DFT (LDA) run on ordered Hf0.5Zr0.5S2, two-dimensional crystal, -2% biaxial strain in its plane finished: mean nearest-neighbour distance = 2.506 Å, separation of the outermost nuclei along the surface normal = 2.962 Å, minimum first-shell coordination distance d_min of Hf = 2.500 Å, first-shell Hf bond distance (max.) = 2.505 Å
DFT-PBEsol run on ordered GeS1.25Se0.75, two-dimensional crystal, on the lattice of Sn4S5Se3 finished: mean nearest-neighbour distance = 2.500 Å, separation of the outermost nuclei along the surface normal = 2.981 Å, average nearest-neighbor distance at the 6-coordinate Ge site = 2.536 Å
PBE+D3(BJ) run on rhombohedral bismuth sulfide (space group R-3m), +2% uniaxial strain along [11-20], other dimensions held finished: mean nearest-neighbour distance = 2.777 Å, minimum first-shell coordination distance d_min of S = 2.729 Å, first-shell S bond distance (max.) = 2.982 Å
DFT-PBEsol run on rhombohedral bismuth oxide (space group R-3c), on the lattice of Cr2O3 finished: mean nearest-neighbour distance = 1.848 Å, average nearest-neighbor distance at the 6-coordinate Bi site = 2.060 Å
DFT-r2SCAN run on wurtzite indium antimonide (space group P63mc), +1.5% uniaxial strain along [1-100], other dimensions held finished: mean nearest-neighbour distance = 2.851 Å, minimum first-shell coordination distance d_min of In = 2.851 Å, first-shell In bond distance (max.) = 2.858 Å
DFT-r2SCAN run on NbMo3 (space group Cmmm), +2% uniaxial strain along [010], other dimensions held finished: mean nearest-neighbour distance = 2.731 Å, minimum first-shell coordination distance d_min of Nb = 2.799 Å, first-shell Nb bond distance (max.) = 2.808 Å
PBE+D3(BJ) run on trigonal ordered Mo0.5W0.5Se2 (space group P-3m1), +2.4% uniaxial strain along [11-20], other dimensions held finished: mean nearest-neighbour distance = 2.530 Å, minimum first-shell coordination distance d_min of Se = 2.526 Å, first-shell Se bond distance (max.) = 2.549 Å
DFT-PBE run on spinel tin nitride, +3.6% shear strain between [110] and [001] finished: mean nearest-neighbour distance = 2.143 Å, minimum first-shell coordination distance d_min of N = 2.104 Å, first-shell N bond distance (max.) = 2.209 Å
DFT-PBEsol run on orthorhombic ordered Sn0.125Si0.875 (space group Pmm2), on the lattice of GeSi7 finished: mean nearest-neighbour distance = 2.333 Å, average nearest-neighbor distance at the 4-coordinate Sn site = 2.506 Å
DFT-PBE run on cubic iron(II) oxide (space group Fm-3m), +2.25% shear strain between [110] and [001] finished: mean nearest-neighbour distance = 2.156 Å, minimum first-shell coordination distance d_min of Fe = 2.156 Å, first-shell Fe bond distance (max.) = 2.156 Å
DFT-PBEsol run on trigonal ordered In0.5Al0.5N (space group P3m1), +2% biaxial strain in the (11-20) plane, other dimensions held finished: mean nearest-neighbour distance = 1.978 Å, minimum first-shell coordination distance d_min of N = 1.893 Å, first-shell N bond distance (max.) = 2.217 Å
rVV10 run on TaSn4S10 (space group P-3m1), +1.6% uniaxial strain along [1-100], other dimensions held finished: mean nearest-neighbour distance = 2.597 Å, minimum first-shell coordination distance d_min of S = 2.555 Å, first-shell S bond distance (max.) = 2.629 Å
DFT-PBE run on trigonal MgCuZn4O6 (space group P3m1), on the lattice of MgCdZn4O6 finished: mean nearest-neighbour distance = 2.030 Å, average nearest-neighbor distance at the 4-coordinate Cu site = 2.040 Å
DFT-PBEsol run on monoclinic barium disulfide (space group C2/c), +3% biaxial strain in the (001) plane, other dimensions held finished: mean nearest-neighbour distance = 2.465 Å, minimum first-shell coordination distance d_min of Ba = 3.159 Å, first-shell Ba bond distance (max.) = 3.269 Å
DFT-PBEsol run on CoIn3 (space group P42/mnm), +1.5% biaxial strain in the (001) plane, other dimensions held finished: mean nearest-neighbour distance = 2.611 Å, minimum first-shell coordination distance d_min of Co = 2.610 Å, first-shell Co bond distance (max.) = 2.948 Å
DFT-PBE run on ZrVSi2 (space group Pmmm), on the lattice of TiVSi2 finished: mean nearest-neighbour distance = 2.553 Å, average nearest-neighbor distance at the 12-coordinate Zr site = 2.709 Å
DFT-PBEsol run on hexagonal ruthenium aluminide (space group P-6m2), on the lattice of RuIr finished: mean nearest-neighbour distance = 2.665 Å, average nearest-neighbor distance at the 12-coordinate Al site = 2.685 Å
DFT-PBE run on tetragonal Hf2ZrNb2N5 (space group I4mm), +1.6% biaxial strain in the (100) plane, other dimensions held finished: mean nearest-neighbour distance = 2.255 Å, minimum first-shell coordination distance d_min of N = 2.233 Å, first-shell N bond distance (max.) = 2.395 Å
DFT-PBEsol run on rhombohedral Hf3Nb2CN4 (space group R-3m), +5.4% shear strain between [1-100] and [0001] finished: mean nearest-neighbour distance = 2.173 Å, minimum first-shell coordination distance d_min of N = 2.170 Å, first-shell N bond distance (max.) = 2.321 Å
DFT-PBE run on trigonal Cu4InGa3O8 (space group P-3m1), +3% biaxial strain in the (0001) plane, other dimensions held finished: mean nearest-neighbour distance = 1.940 Å, minimum first-shell coordination distance d_min of Cu = 1.880 Å, first-shell Cu bond distance (max.) = 1.883 Å
DFT-r2SCAN run on cubic MgHgIn4S8 (space group F-43m), +4.5% biaxial strain in the (110) plane, other dimensions held finished: mean nearest-neighbour distance = 2.632 Å, minimum first-shell coordination distance d_min of Mg = 2.563 Å, first-shell Mg bond distance (max.) = 2.634 Å
DFT-PBEsol run on trigonal In3P2Sb (space group P3m1), on the lattice of In3As2Sb finished: mean nearest-neighbour distance = 2.659 Å, average nearest-neighbor distance at the 4-coordinate P site = 2.648 Å
DFT-PBE run on tetragonal TiTaNb5N7 (space group I4mm), +2.4% shear strain between [001] and [100] finished: mean nearest-neighbour distance = 2.167 Å, minimum first-shell coordination distance d_min of Ti = 2.067 Å, first-shell Ti bond distance (max.) = 2.186 Å
DFT-PBE run on BaCaMn2O6 (space group P-6m2), on the lattice of BaSrMn2O6 finished: mean nearest-neighbour distance = 2.099 Å, average nearest-neighbor distance at the 12-coordinate Ca site = 2.922 Å